{"compound": "oxidation of the Ge–Si bond in SiGe (modeled as a Ge(SiH3)(OH)2-SiH3 cluster) by H2O2 together with F⁻ in aqueous solution", "system": "3 extra explicit H2O, preassociated etchant at 1 mol/L, multistep oxidation", "method": "PBE0-D3(BJ)/SMD//B3LYP-D4", "remark": "this method missed its lab check", "reactant-complex free energy at 25 °C, referenced to the free reactants [kJ mol⁻¹]": 10.0, "Gibbs energy at 25 °C of intermediate 1 (bond not yet cleaved) with respect to the infinitely separated reactants [kJ mol⁻¹]": 6.7, "Gibbs energy of the second transition state relative to the separated reactants (Si-O forms, Ge-Si breaks and H transfer, 25 °C) [kJ/mol]": 48.3, "Gibbs free energy of the second intermediate (bond cleaved, nothing in its place) relative to the separated reactants at 25 °C [kJ mol⁻¹]": 16.6, "ΔG(TS3, Si–F cleavage) vs. separated reactants at 25 °C [kJ mol⁻¹]": 67.1, "Gibbs energy of the third intermediate relative to the separated reactants (with the bond broken and nothing in its place, 25 °C) [kJ/mol]": 42.3}
{"compound": "H-type MoS2/WS2 heterobilayer with AbA/CbC stacking (bottom/top)", "system": "bottom-to-top site notation, anions capitalized, strained to a shared in-plane lattice, under an external field D/ε0 along the layer normal, positive from bottom to top, ions frozen", "method": "HSE06 on r²SCAN+rVV10 geometries", "remark": "not checked against measurements", "calculated Eg (E_ext = -2 V/nm) [eV]": 1.794, "calculated Eg (E_ext = 0 V/nm) [eV]": 1.650, "calculated Eg (E_ext = 2 V/nm) [eV]": 1.469}
{"compound": "trifluoroacetylacetone (enol) adsorbed on Ru(0001), with a quarter layer of O in hcp hollows (2×2)", "system": "molecular adsorption, coverage 0.99 nm⁻²", "method": "rev-vdW-DF2", "min. d(C–Ru), adsorbate C to surface Ru [Å]": 2.12}
{"compound": "alpha-quartz SiO2", "space_group": "P3221", "system": "N on O's site next to interstitial Cu, charge +1, spin 1/2, about C1 symmetry, nucleus: O with 2 Si at 1.63 to 1.67 Å and 1 Cu at 2.31 Å, 2.31 Å from the atom with the most spin", "method": "PBEsol on HSE06 geometries", "Fermi contact hyperfine coupling a_iso of ¹⁷O [MHz]": -25.7, "¹⁷O anisotropic HFCC A_aniso (A∥ = A_iso + 2A_aniso) [MHz]": -8.51, "oxygen-17 quadrupole coupling constant (QCC) [MHz]": -4.50, "Voronoi spin population of the atom [electrons]": 0.048}
{"compound": "baddeleyite-type hafnium dioxide", "system": "S_O–V_O pair, charge 0, on the O site with 3 Hf at 2.04 to 2.14 Å, atom: O with 4 Hf at 2.09 to 2.25 Å, 3.1 Å from the defect", "method": "PBEsol ΔSCF on r²SCAN geometries", "remark": "such values missed their lab check", "O 1s binding energy shift with respect to the corresponding site in the pristine bulk [eV]": 0.22, "O 1s core-level binding energy shift relative to the average over O sites in the perfect crystal [eV]": 0.46}
{"compound": "Mn impurity at the fcc Ir Σ9 (221)[1-10] symmetric tilt GB", "system": "solute in place of Ir, solute density per area 1.13 nm⁻²", "method": "LDA", "magnetic moment of the Mn solute [μ_B]": 2.42}
{"compound": "the reaction TiNCl* → TiN* + Cl* on N/Ti-terminated TiN(100)", "method": "RPBE//rev-vdW-DF2", "ETS − EIS, with the adsorbed reactant as initial state [eV]": 1.24}
{"compound": "the reaction CH3C(CH3)NCHCH* → CH3CCH3* + CHCHN* on Si-terminated NiSi2(111)", "method": "RPBE//rev-vdW-DF2", "ETS − EIS, with the adsorbed reactant as initial state [eV]": 0.54}
{"compound": "amorphous InGaZnO4 of low density (5.24 g/cm³)", "system": "Ga atom (neighbours O at 1.83, 1.84 and 1.89 Å; H at 1.59 Å; nearest metal Zn at 3.09 Å; 1.59 Å from the defect) at an O vacancy holding one H (charge -1; as H on metal; the missing O was bonded to 2 In, 1 Ga and 1 Zn; nearest metals Zn at 1.8 Å, Ga at 1.9 Å, In at 2.0 Å, In at 2.6 Å and In at 3.8 Å)", "method": "HSE06 ΔSCF on r²SCAN geometries", "remark": "not checked against measurements; a learned potential made the glass; it may ionize in a larger cell; metals trap two of the electrons, and in HSE06 such forms are almost never as stable as charge +1; without the cell's charged background, about 0.2 eV higher per unit of positive charge", "Ga 2p core-level binding energy shift relative to the Ga average in the defect-free film [eV]": -0.26}
{"compound": "C4H14N3⁺(aq)", "system": "singlet, protonated at amine N; ligand, in any protonation state: diethylenetriamine", "method": "B3LYP-D4/C-PCM with no outer waters", "N–H bond length for the most positively charged H [Å]": 1.034, "vibrational ZPE [kJ mol⁻¹]": 523.0}
{"compound": "cyclo[C(CH2CH3)CH2CH2CH2CHCH] adsorbed on Mo(111)", "method": "rev-vdW-DF2", "minimum bond length from adsorbed-species carbon to surface molybdenum [Å]": 2.18, "minimum bond length from adsorbed-species hydrogen to surface molybdenum [Å]": 2.06, "maximum C-C bond length within the adsorbate [Å]": 1.53, "maximum C-H bond length within the adsorbate [Å]": 1.17}
{"compound": "Mo2N (fcc metal with ordered N in half of its octahedral holes)(001) / fcc Cu(111) junction", "system": "bottom-to-top order, 3:10 surface-cell match, maximum strain 1.5%, 14° twist between close-packed rows of successive crystals", "method": "r²SCAN", "remark": "this method missed its lab check; an idealized interface", "work of adhesion per unit area for copper atop Mo2N [J/m²]": 2.41}